Q: What does DFT-r2SCAN give for a Si dangling bond (backed by three Si, a model of the Pb1 centre) with added Br near the interface of SiO₂ on a Si(001) substrate (0.7 Å deep in Si, measured from interface 2) (remark: one site in one model; shallow levels aren't counted; a lower structure may be missing)?
A: The defect charge stable across the Si bandgap is 0.00 e.

Q: What does DFT-HSE06 give for an O vacancy near the interface of Si4O5N2 on Si(001) (2.8 Å into the amorphous Si4O5N2 from interface 1, at a site bonded to 2 Si) (remark: one site in one model; shallow levels aren't counted; includes a wider rearrangement of the stack)?
A: The defect charge stable across the Si bandgap is 0.00 e.